Computed values

* BaAg₂AuBr₈ [P1̄]: r2SCAN+rVV10 minimum Au–Br interatomic distance 2.44 Å, minimum Ag–Br interatomic distance 2.60 Å, minimum Ba–Br interatomic distance 3.35 Å
* CuMg₂O₃ [Immm]: r2SCAN+U minimum Cu–O interatomic distance 2.03 Å, minimum Mg–O interatomic distance 2.03 Å